Computed values

DFT-HSE06 gives orthorhombic CuGd₂KS₄ in Cmcm, orthorhombic a calculated band gap of 1.92 eV.